We ran r2SCAN+rVV10 on the band of the C-H stretch of CH3 bonded to O (one mode per cell) at the reacting site after the step O-H* + Hf(MeCp)2Me(OMe) → O-Hf(MeCp)2(OMe)* + CH4 on hydroxylated alpha-Al₂O₃ (0001) carrying 15.3 × 10¹⁴ bridging OH/cm² (lateral cell size 1.4 nm²) (remark: such values missed their lab check in r2SCAN+rVV10; the product may have lower forms) and found that its harmonic frequency is 3002 cm⁻¹, its Morse-estimated fundamental ν01 is 2864 cm⁻¹ and its harmonic wavenumber with deuterium substituted for hydrogen is 2215 cm⁻¹.
We ran PBEsol at r2SCAN's lattice on a substitutional P impurity at the In site (P_In) in cubic In₂O₃ (charge +2, C2 symmetry, local vibrational mode: the 3rd highest of 4) (remark: its lab check passed, but had no case like this) and found that its harmonic vibrational frequency is 841 cm⁻¹.
When the band of the Si-C stretch of CH3 bonded to Si (mixed with the motion of the slab's own bonds; 9 modes per cell) on Si(111) slab bearing a single chemisorbed CH₃ on every top-layer atom (lateral cell size 1.2 nm²) is calculated with r2SCAN+rVV10, the ω_harm (intensity-weighted mean) is 680 cm⁻¹ and the harmonic wavenumber with deuterium substituted for hydrogen is 637 cm⁻¹.
When gaseous GaCl2⁺ (singlet, cation of: gallium dichloride) is calculated with ωB97X-D3(BJ), the harmonic frequency 1 of 4 (lowest to highest) is 116 cm⁻¹, the harmonic frequency 2 of 4 (lowest to highest) is 116 cm⁻¹, the harmonic frequency 3 of 4 (lowest to highest) is 435 cm⁻¹ and the harmonic frequency 4 of 4 (lowest to highest) is 621 cm⁻¹.
We ran rev-vdW-DF2 on the band of the symmetric N-C stretch of CH3 bonded to N (mixed with the rock of CH3 bonded to N; one mode per cell) at the reacting site after the step O-H* + SiMe2(NMe2)2 → O-SiMe2(NMe2)* + HNMe2 on α-cristobalite SiO₂(101) slab bearing 4.9 single silanols (≡Si-OH) per square nanometer of surface (lateral cell size 1.6 nm²) (remark: such values missed their lab check in r2SCAN+rVV10; the product may have lower forms) and found that its harmonic frequency is 922 cm⁻¹.
We ran r2SCAN+rVV10 on the band of the antisymmetric Mo-O stretch of O bonded to Mo (one mode per cell) at the reacting site after the step Ge-H* + MoO2Cl2 → Ge-MoO2Cl* + HCl on H–Ge(100)(2×1) with one Ge–H bond per dimer atom (lateral cell size 1.3 nm²) (remark: the product may have lower forms) and found that its harmonic frequency is 970 cm⁻¹ and its harmonic wavenumber with deuterium substituted for hydrogen is 970 cm⁻¹.
When the band of the bend of OH bonded to two Hf (the lower in wavenumber of 2 such; one mode per cell) at the reacting site before the step O-H* + ZnEt2 → O-ZnEt* + C2H6 on hydroxyl-terminated monoclinic HfO₂(1̄11) with 2.3 terminal and 2.3 bridged OH per nm² (lateral cell size 1.3 nm²) is calculated with rev-vdW-DF2 (remark: such values missed their lab check in r2SCAN+rVV10), the harmonic frequency is 947 cm⁻¹.
We ran DFT (r2SCAN) on the C–C complex (C_Si–Cᵢ) in 4H-SiC in P6₃mc (4H polytype, charge +2, Cs symmetry, local vibrational mode: the 4th highest of 5) (remark: may lie within the host's longitudinal optical band) and found that its harmonic vibrational frequency is 1012 cm⁻¹ and its wavenumber ν̃ in the harmonic approximation with both defect C atoms labelled with C-13 instead of C-12 is 1001 cm⁻¹.
When the band of the Mo-C stretch of C bonded to Mo and O (the lower in wavenumber of 2 such; one mode per cell) at the reacting site after the step Mo(CO)6 → Mo(CO)5* + CO on β-Si₃N₄(0001) with 6.0 NH₂/nm² and 6.0 NH/nm² (lateral cell size 1.5 nm²) is calculated with r2SCAN+rVV10 (remark: such values missed their lab check in r2SCAN+rVV10; the product may have lower forms), the harmonic frequency is 424 cm⁻¹ and the harmonic wavenumber with deuterium substituted for hydrogen is 424 cm⁻¹.
We ran HSE06 at r2SCAN's lattice on the N–Sr complex (N_O–Sr_Hf) in ordered Hf₀.₅Zr₀.₅O₂ in Pc (polar orthorhombic phase, Hf and Zr in alternate (001) planes, charge 0, at a 3-fold site of O, C1 symmetry, local vibrational mode: the only one, mainly a stretch of O-N) (remark: its lab check passed, but had no case like this) and found that its harmonic vibrational frequency is 1088 cm⁻¹.
When a substitutional Si impurity at the Y site (Si_Y) in C-type Y₂O₃ (charge +1, C2 symmetry, local vibrational mode: the 3rd highest of 4) is calculated with RPBE at r2SCAN's lattice (remark: its lab check passed, but had no case like this), the harmonic vibrational frequency is 738 cm⁻¹.
When the Cd–O complex (Cd_In–O_P) in cubic InP in F4̄3m (charge 0, C3v symmetry, local vibrational mode: the highest of 2, 2-fold degenerate) is calculated with RPBE at r2SCAN's lattice (remark: the structure may be metastable in r2SCAN), the harmonic vibrational frequency (64-site supercell, single k-point) is 361 cm⁻¹.
We ran DFT (r2SCAN) on a substitutional C impurity at the O site (C_O) in monoclinic ZrO₂ in P2₁/c (charge +3, at a 3-fold site of O, C1 symmetry, local vibrational mode: the 2nd highest of 2, mainly a stretch of O-C) (remark: its lab check passed, but had no case like this) and found that its harmonic vibrational frequency is 953 cm⁻¹, its harmonic frequency with ¹³C substituted for ¹²C at the defect C atom is 930 cm⁻¹ and its harmonic frequency ω with an O atom 1.40 Å away from the defect's C labeled as ¹⁸O instead of ¹⁶O is 938 cm⁻¹.
When gaseous CoH2Cl⁻ (quartet, anion of: chlorodihydridocobalt) is calculated with ωB97X-D3(BJ), the harmonic frequency 1 of 6 (lowest to highest) is 295 cm⁻¹, the harmonic frequency 2 of 6 (lowest to highest) is 337 cm⁻¹, the harmonic frequency 3 of 6 (lowest to highest) is 433 cm⁻¹, the harmonic frequency 4 of 6 (lowest to highest) is 537 cm⁻¹, the harmonic frequency 5 of 6 (lowest to highest) is 1349 cm⁻¹ and the harmonic frequency 6 of 6 (lowest to highest) is 1422 cm⁻¹.
We ran rev-vdW-DF2 on the band of the in-plane vibration of H bonded to three Cu (2 modes per cell) at the reacting site after the step EtSH → SEt* + H* (EtSH dissociates at a bond to H) on clean Cu(111) surface (lateral cell size 0.9 nm²) (remark: such values missed their lab check in r2SCAN+rVV10; the product may have lower forms) and found that its ω_harm (intensity-weighted mean) is 796 cm⁻¹.
We ran ωB97X-D3(BJ) on gaseous OsF2⁻ (quartet, anion of: osmium difluoride) and found that its harmonic frequency 1 of 4 (lowest to highest) is 164 cm⁻¹, its harmonic frequency 2 of 4 (lowest to highest) is 165 cm⁻¹, its harmonic frequency 3 of 4 (lowest to highest) is 562 cm⁻¹ and its harmonic frequency 4 of 4 (lowest to highest) is 575 cm⁻¹.
We ran PBEsol at r2SCAN's lattice on C at an interstitial site (Cᵢ) in zinc-blende Si₀.₅Ge₀.₅ in F4̄3m (an ordered alloy, charge +1, C2v symmetry, local vibrational mode: the highest of 4) and found that its harmonic vibrational frequency (64-site supercell, single k-point) is 915 cm⁻¹.
When gaseous AlOCl2⁻ (singlet, anion of: dichlorooxoaluminium) is calculated with ωB97X-D3(BJ), the harmonic frequency 1 of 6 (lowest to highest) is 162 cm⁻¹, the harmonic frequency 2 of 6 (lowest to highest) is 220 cm⁻¹, the harmonic frequency 3 of 6 (lowest to highest) is 258 cm⁻¹, the harmonic frequency 4 of 6 (lowest to highest) is 403 cm⁻¹, the harmonic frequency 5 of 6 (lowest to highest) is 484 cm⁻¹ and the harmonic frequency 6 of 6 (lowest to highest) is 1052 cm⁻¹.
We ran DFT (r2SCAN) on Al on Ga's site next to interstitial N in wurtzite GaN in P63mc (charge -1, C1 symmetry, local vibrational mode: the 7th highest of 8, in a phonon gap) (remark: its lab check passed, but had no case like this) and found that its harmonic vibrational frequency is 398 cm⁻¹ and its ν̃_harm (¹⁴N → ¹⁵N at the defect's N) is 397 cm⁻¹.
When the N–vacancy complex (N_As–V_As) in zinc-blende GaAs in F4̄3m (charge -1, C1 symmetry, local vibrational mode: the 2nd highest of 3) is calculated with PBEsol at r2SCAN's lattice, the harmonic vibrational frequency (64-site supercell, single k-point) is 434 cm⁻¹.
When interstitial H next to interstitial N in wurtzite AlN in P63mc (charge 0, C1 symmetry, local vibrational mode: the 2nd highest of 4, a bend or wag of H across its bond to N) is calculated with PBEsol at r2SCAN's lattice, the harmonic vibrational frequency is 1435 cm⁻¹.